Task: estimate the r2SCAN+rVV10 result for a surface Cu atom (bonded to 9 Cu, and to O of the adsorbate; 0.1 Å above the adsorbate-free surface's top heavy atom; one of 2 alike) beside reacted SO2Cl2 (split into O2S (on Cu) and 2 × Cl (on Cu)) on clean Cu(111) (coverage 1.14 per nm²) (remark: other products may be lower).
Answer: smallest bonded Cu–Cu distance 2.50 Å, maximum Cu–Cu bond length 2.62 Å and distance from surface Cu to the bonded O atom of the adsorbate 2.02 Å